Computed values

| crystal | symmetry | system | functional | remark | result |
|---|---|---|---|---|---|
| wurtzite aluminum nitride | P63mc, No. 186 | C–O complex (C_N–O_N), charge +1, spin 1/2, about C1 symmetry | PBEsol on HSE06 geometries | - | N↑ − N↓ summed over all Al atoms 0.14 electrons; N↑ − N↓ summed over all C atoms 0.52 electrons; N↑ − N↓ summed over all N atoms 0.34 electrons; N↑ − N↓ summed over all O atoms 0.00 electrons |
| bare (110) face of RuAl | - | C atom (bonded to 2 H and C, and to Ru of the surface) of intact adsorbed (2,4-dimethylpentadienyl)(ethylcyclopentadienyl)ruthenium, coverage 1.00 per nm² | r2SCAN ΔSCF on r2SCAN+rVV10 geometries | not checked against measurements; partly dissociated, with a bond stretched by over 18% | core-level C 1s binding-energy shift (relative to C bonded to 2 H, C and Ru in gaseous Ru(EtCp)(dmpd), after adding the adsorbate-free surface's work function) -0.41 eV; initial-state part of the C 1s shift (relative to C bonded to 2 H, C and Ru in gaseous Ru(EtCp)(dmpd), after adding the adsorbate-free surface's work function) 1.86 eV; final-state (screening) part of the C 1s shift (relative to C bonded to 2 H, C and Ru in gaseous Ru(EtCp)(dmpd), after adding the adsorbate-free surface's work function) -2.27 eV |
| ordered Hf0.5Zr0.5O2 | Pc, No. 7 | Al–Y complex (Al_Zr–Y_Hf), polar orthorhombic phase, Hf and Zr in alternate (001) planes, charge -1, spin 1/2, about C1 symmetry, nucleus: Zr with 7 O at 2.03 to 2.31 Å, 4.67 Å from the atom with the most spin | DD-PBE0 on HSE06 geometries | this charge is never the stable one | quadrupole interaction constant eQV_zz/h for zirconium-91 24.4 MHz; integrated spin magnetization in the atom's Voronoi volume 0.001 electrons |
| the gas-phase protolysis WH2Cp2 + PH3 → WH2(PH2)Cp + CpH | - | - | PBE0-D3(BJ)//ωB97X-D3(BJ) | the same calculation in ωB97M-V missed its lab check on transition metals' reaction enthalpies | molar reaction enthalpy ΔrH at T = 298 K 237.2 kJ/mol |